Computed values

We ran vdW-DF2 on a neutral Si self-interstitial in ordered Si0.3Ge0.7 [R3m] (40-atom supercell, Si-rich conditions) (remark: doubtful: it includes the strain energy of another functional's geometry) and found that its formation energy is 5.09 eV. When a Cu atom occupying a Ni lattice site in NiCo3Si8 [I4/mmm] (1-in-4 replacement) is calculated with DFT-PBE, the lattice constant a is 5.375 Å, the lattice constant c is 10.77 Å, the mean distance from the doped site to its 8 nearest neighbours is 2.396 Å and the change in volume per atom is 0.464 %. When O substituting for N (next to 3 La and 3 Y) in LaY2N3 [P-3m1] (1 in 12) is calculated with DFT-PBE (remark: doubtful: it includes the strain energy of another functional's geometry), the substitution energy is -3.64 eV. When a neutral In vacancy (site 4 of 5) in ordered InAs0.4Sb0.6 [Cm] (relative to the pure elements, supercell of 30 atoms) is calculated with DFT-PBE (remark: doubtful), the formation energy is 2.23 eV.